DFT results

## tetragonal PbSnCs2Cl6 (P4/mmm)
r2SCAN results
calculated lowest direct bandgap: 1.379 eV